MgScGaO4 [R3m] by DFT (r2SCAN) => B$_{0}$ 174 GPa
Zr$_{2}$BN [Cmcm, no. 63] by DFT (r2SCAN) => average volume per atom 13 Å3/atom
rock-salt lanthanum monoselenide [Fm$\bar{3}$m, no. 225] by DFT (r2SCAN) => crystallographic density D$_{x}$ 6.36 g/cm^3, energy relative to competing phases -113 meV per atom, cohesive energy 5.49 eV/atom, N(E$_{F}$) 0.63 per eV per atom; vs experiment: cohesive energy 1062 kJ/mol (extrapolated to 0 K from high temperature, Knudsen effusion mass spectrometry)
BiAlS$_{3}$ [Ama2, no. 40] by r²SCAN+rVV10 => magnetic moment 0.0 μ_B/atom